First-principles data

- InGaZnO₄ in No. 10, lithium–aluminum complex (Li_{Zn}–Al_{Ga}), ordered cations, spin moment of 2 μB in the +1 charge state and 1 μB in the 0 charge state: HISS (remark: the pair isn't bound at some charges) offset ΔQ of the potential energy curve minima for charge states +1 and 0 2.99 amu^½ Å, maximum ionic displacement between the +1 and 0 charge states 0.17 angstrom